First-principles data

## SrZnSb (C2/m)
r²SCAN+SOC results
energy of formation: -0.78 eV per atom